DFT-LDA predicts that ZrNbN₂ [Pmmn] has a density of states within about 0.2 eV of the Fermi level of 0.418 states/eV per atom.

GGA-PBEsol predicts that Ca₂Rh₃Cu [R3̄m] has a density of states within about 0.2 eV of the Fermi level of 0.977 states/eV per atom, a shear modulus (Hill average) of 49.10 GPa, a Young's modulus (Hill average) of 130.2 GPa, an elastic constant C11 of 206.7 GPa, an elastic constant C12 of 115.1 GPa and an elastic constant C13 of 73.25 GPa.

LAK gives CrB₃ [R3̄m] a density of states within about 0.2 eV of the Fermi level of 0.189 states/eV per atom.

SCAN predicts that Sr2PdAgP2 [P-6m2] has a density of states within about 0.2 eV of the Fermi level of 0.208 states/eV per atom.

LDA (VWN) gives HfMoS₃Te [P3m1] (under 4 GPa pressure) a density of states within about 0.2 eV of the Fermi level of 0.648 states/eV per atom.

In the lab, unstrained Fe3Sn (D0_19, P63/mmc) shows an ordered moment of 2.27 μB (for Fe, 77 K). GGA-PBEsol predicts that hexagonal Fe₃Sn ([112̄0]–[0001] shear strain: +3.6%) has a density of states within about 0.2 eV of the Fermi level of 0.653 states/eV per atom, a spin polarisation near the Fermi level of -9.41 %, a largest spin moment on one atom of 2.242 μB, an energy relative to the unstrained cell of 3.487 meV/atom and a shear stress of 2.327 GPa.

LAK predicts that HfSiCSn [P3m1] (on the lattice of GeSiCSn) has a density of states within about 0.2 eV of the Fermi level of 0.130 states/eV per atom.

r²SCAN gives MgRh₂Zn [Fm3̄m] (lattice parameters set to MgRh₂Si values) a density of states within about 0.2 eV of the Fermi level of 0.553 states/eV per atom, a mean Fermi velocity of 6.299 10⁵ m/s, a Drude plasma energy (mean over directions) of 7.294 eV and a resistivity times mean free path, ρλ (mean over directions) of 7.261 10⁻¹⁶ Ω m².